titanic chloride [P2/c] | vdW-DF-cx (remark: doubtful) | mean electron effective mass 3.81 m_e
FeB [Cmcm] | PET-OMat-S (machine-learned potential) | formation energy -0.38 eV/atom; vs lab value: FeB (orthorhombic, Pnma): formation enthalpy = -71.2 kJ/mol
HfTiN [P-421m], superlattice with 2/2 periodicity | GGA-PBE | volume 14.1 Å³/atom
TaInSeS [Pmc21], superlattice with 2/2 periodicity | GGA-PBEsol | density of states within about 0.4 eV of the Fermi level 0.362 states/eV per atom